Calculated properties

| Formula | Space group | Functional | ρλ figure of merit for basal-plane transport [10⁻¹⁶ Ω m²] | Product of resistivity and electron mean free path along the c direction [10⁻¹⁶ Ω m²] | ν_VRH |
|---|---|---|---|---|---|
| LaTa2Ge2 | I4/mmm | DFT (PBEsol) | 15.97 | 34.53 | 0.344 |